Simulation summary

[r²SCAN+D3(BJ)] 3R-gallium selenide, Ca substitutional on Ga (Ca_Ga) (site 1 of 2), 1/14 substitution: substitution energy E_sub = -0.95 eV
[GAM] Mn23C6 [Fm-3m], O substitutional on C (O_C), 1/6 substitution (remark: doubtful: it includes the strain energy of another functional's geometry): substitution energy E_sub = -0.11 eV
[WC] lithium niobate-type zinc metagermanate, Mn substitutional on Zn (Mn_Zn), 1/8 substitution (remark: doubtful: it includes the strain energy of another functional's geometry): substitution energy E_sub = 0.45 eV
[AM05] LaScTiIr2 [I-4m2], Lu substituting for Sc, 1 in 5 (remark: doubtful: it includes the strain energy of another functional's geometry): substitution energy E_sub = 0.42 eV
[PET-OMat-S (machine-learned potential)] FeSi-type PdAl, Ni substitutional on Pd (Ni_Pd), 1/16 substitution: substitution energy E_sub = 0.71 eV
[PET-OMat-S (machine-learned potential)] RhCr3S6 [R-3], Sn substitutional on Cr (Sn_Cr) (site 2 of 2), 1/9 substitution: substitution energy E_sub = 1.31 eV
[PET-OMAD-S (machine-learned potential)] RbNaPb2As2 [P3m1], Bi substitutional on Pb (Bi_Pb) (site 2 of 2), 1/8 substitution: substitution energy E_sub = 0.33 eV
[r²SCAN+D3(BJ)] silicon ditelluride (SiTe2) [C2/c], B substitutional on Si (B_Si), 1/12 substitution: substitution energy E_sub = 1.63 eV
[DFT (LDA)] Ca5Sn2Sb [Fmmm], In substitutional on Sn (In_Sn), 1/8 substitution (remark: doubtful: it includes the strain energy of another functional's geometry): substitution energy E_sub = 0.73 eV
[r²SCAN+rVV10] Zr3PtPd2Al3 [P31m], Au substitutional on Pd (Au_Pd), 1/6 substitution: substitution energy E_sub = 0.06 eV
[DFT (r2SCAN)] hexagonal Sb2Te [P-3m1], In substitutional on Sb (In_Sb) (site 2 of 3), 1/24 substitution (remark: doubtful: it includes the strain energy of another functional's geometry): substitution energy E_sub = -0.68 eV
[AM05] Na3InCl6 [R-3], Se substituting for Cl, 1 in 18 (remark: doubtful: it includes the strain energy of another functional's geometry): substitution energy E_sub = 2.76 eV
[HSE06+D3(BJ)] CuAu-ordered CuAlSe2 [P-4m2], Zn substituting for Cu, 1 in 8 (remark: doubtful: it includes the strain energy of another functional's geometry): substitution energy E_sub = 1.55 eV
[DFT (r2SCAN)] IrCoNi2Al4 [R-3m], Ru substituting for Ir, 1 in 4: substitution energy E_sub = 0.27 eV
[rVV10] h-gallium telluride, Sn substitutional on Te (Sn_Te), 1/16 substitution: substitution energy E_sub = 1.58 eV
[r²SCAN+D3(BJ)] Ga2Al4N5As [Cm], C substitutional on N (C_N) (site 2 of 5), 1/10 substitution: substitution energy E_sub = 2.33 eV